Cs2O6BrCl (Cm), (010) surface, 12.8 Å film by PBE+D4 (remark: doubtful: it includes the strain energy of another functional's geometry) → surface energy 0.24 J/m2
MnP-type NiGe(0 1 0) slab, 3.4 Å thick by PET-OMat-S (machine-learned potential) → surface energy 1.09 J/m2
chalcopyrite SnMgAs2(1 1 0) slab, 6.5 Å thick by DFT (LDA) (remark: doubtful: it includes the strain energy of another functional's geometry) → surface energy 0.74 J/m2
C16 NiZr2(1 0 1) slab (#140), 6.1 Å thick by DFT-PBE → surface energy 1.73 J/m2